## Hf2Zr2C3O (R-3m), V(C)^0 (next to 6 Hf), simulation box of 32 atoms
HISS results
DOS near E_F (about ±0.4 eV): 0.212 states/eV per atom

## Ti2NbSn (P4/mmm)
r²SCAN results
length of lattice vector a: 4.434 Å
c: 3.632 Å

## NbSe2IBr (P-1), two-dimensional structure, number of layers: 4
r2SCAN+D3(BJ) results
energy of cleavage: 0.28 J/m2

## V7Co6 (R-3m)
r²SCAN results
DOS near E_F (about ±0.4 eV): 1.121 states/eV per atom